Calculated properties

Calculations on ErLa2O4Cl (P4/mmm) with SevenNet-l3i5 (machine-learned potential) (remark: not the ground state) yield a C11 of 142.7 GPa, a C12 of 53.78 GPa, a C13 of 16.57 GPa, a C33 of 65.69 GPa and a C44 of -7.09 GPa.

Calculations on BaPdAgBiSb (Pma2) (at a pressure of 4.5 GPa) with r2SCAN meta-GGA yield a longest Pd–X distance (X = first-shell neighbor) of 2.788 Å and a volumetric change of -5.977 %.

With optPBE-vdW, we obtain for NbHf2Se2Te4 (P3m1) (lattice fixed to that of NbMo2Se2Te4) an electronic density of states near the Fermi level (within about 0.2 eV) of 0.885 states/eV per atom.

Calculations on TiSnPt10P2 (I4/mmm) with N12-SX yield an electronic density of states near the Fermi level (within about 0.4 eV) of 0.347 states/eV per atom.